{"formula": "Bi6MgNb3O18", "sg": "P1", "case": "(100) surface, ending in O over Bi, O and NbO2, from the bulk band edges", "xc": "DFT-r2SCAN", "electron affinity [eV]": 6.2}
{"formula": "YAB (yttrium aluminium borate)", "case": "(01-12) surface plane, O termination above YBO (out of YAlB2O2) and O, from the bulk band edges", "xc": "DFT-r2SCAN", "electron affinity [eV]": 1.3}
{"formula": "silver indium tungsten oxide", "sg": "P2/c, monoclinic", "case": "(100) surface plane, a half layer of Ag termination above O, from the bulk band edges", "xc": "DFT-r2SCAN", "electron affinity [eV]": 2.4}
{"formula": "orthorhombic silicon(IV) selenide", "sg": "Ibam, orthorhombic", "case": "(010) surface plane, Se termination above Si, from the bulk band edges", "xc": "r²SCAN+rVV10", "electron affinity [eV]": 3.9}
{"formula": "europous chloride", "sg": "Pnma, orthorhombic", "case": "(001) surface plane, Cl termination above Eu, Cl and Cl, from the bulk band edges", "xc": "DFT-HSE06", "electron affinity [eV]": 1.3}
{"formula": "C30H28CuN8O6S2", "sg": "P-1, triclinic", "case": "(010) surface plane, S termination above H, from the bulk band edges", "xc": "r²SCAN+rVV10", "electron affinity [eV]": 4.2}
{"formula": "Cd3SiO5", "sg": "P4/nmm", "case": "(100) surface, ending in half a plane of Cd over O, from the bulk band edges", "xc": "DFT-HSE06", "electron affinity [eV]": 4.0}
{"formula": "C4H6CdClN3O3S", "sg": "P-1, triclinic", "case": "(10-1) surface plane, O (out of OH) termination above H (out of HS), S (out of HS), CO2H, H (out of OH) and C, from the bulk band edges", "xc": "r²SCAN+rVV10", "electron affinity [eV]": 2.7}
{"formula": "Na2MnP2O7", "sg": "P-1", "case": "(001) surface, ending in NaO over P, from the bulk band edges", "xc": "r²SCAN+U", "electron affinity [eV]": 0.1}
{"formula": "Sb16Se21S3", "sg": "P-1, triclinic", "case": "(001) surface plane, 3 Se termination above S and 4 Sb, from the bulk band edges", "xc": "DFT-HSE06", "electron affinity [eV]": 4.0}
{"formula": "KTb2CuS4", "sg": "Cmcm, orthorhombic", "case": "(001) surface plane, a half layer of KCuS termination above S, from the bulk band edges", "xc": "DFT-HSE06", "remark": "4f levels left out", "electron affinity [eV]": 3.4}
{"formula": "Ba5P4", "sg": "Pnma, orthorhombic", "case": "(100) surface plane, 2 Ba termination above 2 Ba and P, from the bulk band edges", "xc": "r²SCAN+rVV10", "electron affinity [eV]": 1.1}
{"formula": "Cu4In3AlSe8", "sg": "P1, triclinic", "case": "(001) surface plane, Se termination above In and Se, from the bulk band edges", "xc": "DFT-r2SCAN", "electron affinity [eV]": 4.8}
{"formula": "Cu2ZnGeTeS3", "sg": "Cm, monoclinic", "case": "(20-1) surface plane, Cu2TeS termination above Zn, from the bulk band edges", "xc": "DFT-r2SCAN", "electron affinity [eV]": 4.8}
{"formula": "Y3Si5ON9", "sg": "Pbcm, orthorhombic", "case": "(010) surface plane, SiO (out of SiON2) termination above 2 N, from the bulk band edges", "xc": "DFT-HSE06", "electron affinity [eV]": 2.5}
{"formula": "CsSbClF3", "sg": "I-42m, tetragonal", "case": "(101) surface plane, a half layer of F termination above a half layer of F and F, from the bulk band edges", "xc": "DFT-r2SCAN", "electron affinity [eV]": 2.7}
{"formula": "α-plumbous oxide", "case": "(001) surface plane, Pb termination above 2 O, from the bulk band edges", "xc": "r²SCAN+rVV10", "electron affinity [eV]": 2.8}
{"formula": "Y2MgVO6", "sg": "P21/c, monoclinic", "case": "(111) surface plane, 3 O termination above O, from the bulk band edges", "xc": "DFT-HSE06", "electron affinity [eV]": 3.5}
{"formula": "Ba2UO2(PO4)2", "sg": "C2/m", "case": "(20-1) surface, ending in Ba over O, from the bulk band edges", "xc": "DFT-r2SCAN", "electron affinity [eV]": 3.1}
{"formula": "AlNb4Te4Se4", "sg": "F-43m", "case": "(311) surface, ending in Nb over Se, Se (out of TeSe2) and Nb, from the bulk band edges", "xc": "r²SCAN+rVV10", "electron affinity [eV]": 4.1}
{"formula": "strontium orthogermanate", "sg": "P21/c, monoclinic", "case": "(001) surface plane, SrO termination above O, from the bulk band edges", "xc": "DFT-r2SCAN", "electron affinity [eV]": 0.2}
{"formula": "Tm2(C2O4)3·6H2O", "sg": "P-1, triclinic", "case": "(1-10) surface plane, 3 H termination above OH2 (out of O3H2), H, 2 O, 2 O (out of O3H2) and C, from the bulk band edges", "xc": "r²SCAN+rVV10", "remark": "4f levels left out", "electron affinity [eV]": 2.4}
{"formula": "C6H8Cl2O4Pb2", "sg": "P21/c, monoclinic", "case": "(001) surface plane, Cl (out of HOCl) termination above PbH (out of PbHCO), a half layer of H, HCl (out of HOCl), O (out of HOCl), a half layer of H, CO (out of PbHCO), C, C, C, C, PbHCO, 2 H, HOCl, HO (out of HOCl) and 2 H, from the bulk band edges", "xc": "DFT-HSE06", "electron affinity [eV]": 2.9}
{"formula": "calcium chromate(VI)", "sg": "I41/amd, tetragonal", "case": "(101) surface plane, Ca termination above 2 O, from the bulk band edges", "xc": "DFT-r2SCAN", "electron affinity [eV]": 3.6}